Formula & Symmetry & System & Functional & Remark & Result \\
\hline
Bi/1H-WS$_2$ free-standing monolayer with one S2 double vacancy, both S atoms of a column removed (one Bi atom) & - & - & r2SCAN+rVV10 & this method missed its lab check; a lower state that displaces an atom of the sheet isn't counted & E$_{sheet}$ + E$_{free}$ atom − E$_{sheet}$+atom at the most stable site 2.26 eV; energy at the most stable site relative to bulk Bi 0.29 eV; energy of the most strongly bound site measured from the adatom state on the pristine sheet -1.98 eV \\
OH-terminated α-cristobalite SiO$_2$(101), 4.9 single SiOH/nm² & - & reaction O-AlMe2* + H → O-AlMe* + CH4 (ligand's removal by a hydrogen atom; following O-H* + AlMe3 → O-AlMe2* + CH4; the grafted Al is bonded to one O and one OH of the surface), 1.63 nm² simulation cell & rev-vdW-DF2//r2SCAN+rVV10 & not checked against measurements & energy barrier measured from the adsorbed state 0.52 eV; E$_{TS}$ relative to separated reactants 0.41 eV; activation energy of the reverse reaction starting from the adsorbed products 1.72 eV; overall activation energy, largest rise from any state to a later one, with desorption included 0.52 eV \\
amorphous In-Ga-Zn oxide (In:Ga:Zn = 3:1:1) & - & O atom (bonded to 2 In and 2 Zn at 2.00 to 2.30 Å), defect-free, quenched sample 2 & HSE06 on r2SCAN geometries & such values missed their lab check; a learned potential made the glass; the sign means little, as η is near 1 & ¹⁷O C_Q 2.12 MHz \\
dimerized Si$_{0.5}$Ge$_{0.5}$(100)-(2×1) with all dimer atoms singly capped by hydrogen & - & etch step (*Ge)(*GeH)(*Si)Si(OH) + H2O(g) + H2O(g) → (*GeH)(*Si)Si(OH)2 + *GeH + H2O(g) (H2O breaking the Si-Ge back bond, with a second H2O as the proton's relay), reacting Si initially bonded to O (1.66 Å), Si (2.36 Å), Ge (2.40 Å) and Ge (2.47 Å), breaking the 2.40 Å bond, cell area 1.22 nm² & r2SCAN+rVV10 & its k-points omit Γ, so the gap may be too wide; one random arrangement of the alloy & position of the slab's highest filled level prior to reaction, with the vacuum level set to zero -4.92 eV; E$_{LUMO}$ − E$_{vac}$ of the slab before reaction -3.29 eV; E$_{HOMO}$ − E$_{vac}$ of the slab (after the step, any gaseous product desorbed) -4.96 eV \\
one Li atom on free-standing monolayer 1H-NbS2 with two S vacancies, one in each face and as close as they can be & - & - & r2SCAN+rVV10 on rev-vdW-DF2 geometries & this method missed its lab check; noisy, as this method makes the sheet falsely magnetic & transition-state energy for penetration relative to the free atom -0.70 eV; energy relative to an adatom on the pristine sheet at the transition state for passing through 2.96 eV \\
diamond cubic elemental silicon & Fd-3m & B–Mn complex (B$_{\mathrm{Si}}$–Mn$_{\mathrm{i}}$), charge 0, spin 2, about Cs symmetry, nucleus: Si with 4 Si at 2.35 to 2.42 Å and 1 Mn at 2.81 Å, 2.81 Å from the atom with the most spin, mean of 2 alike & r2SCAN on HSE06 geometries & - & local spin population from Voronoi analysis -0.008 electrons \\
the gas-phase ion-pair formation e⁻ + ZrCl(OH) → Zr(OH)⁺ + Cl⁻ + e⁻ & - & - & r2SCAN-D4//ωB97X-D3(BJ) & not checked against measurements; a ground state's spin is unsure & thermochemical threshold E$_{th}$(0 K) 7.85 eV \\
ZnInGaO4 & R3m & Ca on Zn's site, ordered model, neutral & PBEsol & its small supercell probably lowers the symmetry & minimum principal value of the onsite force-constant tensor Φ$_{ii}$ of the calcium atom 11.4 eV/Å²; Ca self-force constant in the principal direction of intermediate stiffness 11.4 eV/Å²; largest eigenvalue of the on-site force-constant matrix of Ca 14.6 eV/Å² \\
titanium disilicide (TiSi$_2$) & Fddd & Ti vacancy diffusion, self-diffusion, a the shortest and c the longest axis, chemical-potential range limited by precipitation of the pure elements or by vacancies forming spontaneously, without other compounds as competing phases & PBEsol on r2SCAN geometries & the same calculation in r2SCAN missed its lab check; an upper bound; diffusion in real samples may be far faster & Ti-rich activation energy for diffusion via equilibrium vacancies 8.00 eV; Si-rich activation energy for diffusion via equilibrium vacancies 5.99 eV \\
HfO$_2$ (amorphous, 6.7 surface F per nm²) & - & surface Hf atom (bonded to 4 O and 2 F, and to O of the adsorbate; 3.4 Å below the adsorbate-free surface's top heavy atom) beside reacted MoO2Cl2 (split into ClMoO2 (on Hf and O) and Cl (on Hf)), surface concentration Γ = 0.84 nm⁻² & r2SCAN+rVV10 & one small patch, and a learned potential made the glass; the surface is metastable, as it has a lower form; other products may be lower & smallest bonded Hf–O distance 1.99 Å; longest Hf–O bond length 2.56 Å; smallest bonded Hf–F distance 2.08 Å; longest Hf–F bond length 2.14 Å; bond length between surface Hf and adsorbate O 2.26 Å \\
random wurtzite Zn0.833Cd0.167O alloy & - & - & r2SCAN & - & a 3.296 Å; lattice constant c 5.293 Å; mean Cd-O bond distance 2.176 Å; mean O-Zn bond distance 1.978 Å \\
adsorbed COOH on Ru(0001) (cyclopentadienyl precoverage 1.3 nm⁻²) & - & periodic surface cell of 1.59 square nanometres & rev-vdW-DF2 & this method missed its lab check on clean surfaces; the clean surface's cell may differ in width & coverage-induced change in adsorption energy from the clean surface (positive if weaker) -0.12 eV \\
germanium (Ge) & Fd-3m & sheared along [110] on (001), cell otherwise free to relax & RPBE & the same calculation in r2SCAN missed its lab check & ideal shear strength (first maximum of the true stress) 8.80 GPa \\
Y-doped tetragonal (P42/nmc) Hf$_{0.5}$Zr$_{0.5}$O$_2$ with Y on 6.25% of cation sites and compensating vacancies on 1.56% of O sites & - & Hf$_{15}$Zr$_{15}$Y$_2$O$_{63}$ SQS supercell, one configuration, matched to the polar phase's (111) plane at 0% biaxial strain, own lowest-energy orientation & r2SCAN+rVV10 & not checked against measurements & smallest pseudocubic lattice constant 5.076 Å; intermediate pseudocubic lattice parameter 5.090 Å; max(a$_{pc}$, b$_{pc}$, c$_{pc}$) 5.182 Å \\
P21/c monoclinic phase of HfO$_2$ with Ba dopants at 6.25% of cation sites and charge-neutralizing O vacancies at 3.12% of sites & - & zero stress, one Hf$_{30}$Ba$_2$O$_{62}$ special quasirandom structure (SQS) & LDA & not checked against measurements & smallest pseudocubic lattice constant 5.095 Å; intermediate pseudocubic lattice parameter 5.099 Å; max(a$_{pc}$, b$_{pc}$, c$_{pc}$) 5.312 Å \\
lead at the Σ5 (210)[001] symmetric tilt grain boundary in fcc copper & - & preferred segregation site, areal solute density 1/0.86 nm⁻² & r2SCAN & - & minimum Pb-Cu distance from the solute 2.73 Å; Pb solute charge from Bader analysis 0.18 e; Voronoi cell volume of the Pb solute 15.2 Å^3 \\